Computed values

Compound  Space group  Theory  Electron effective mass [m_e]
GeSiAs2O  Cc  PBE+D3(BJ)  0.35